With PBE0-D3(BJ) on r2SCAN+rVV10 geometries, we obtain for one HF molecule in SiO2 glass of ordinary density modelled by the bond-switching method (at one cell's lowest site, centred 2.6 Å from the nearest atom of the undisturbed glass, closest contact H to O 1.66 Å) (remark: not checked against measurements; the glass is a bond-switching model) a solution energy E_sol (gas-phase reference, negative = bound) of -0.50 eV.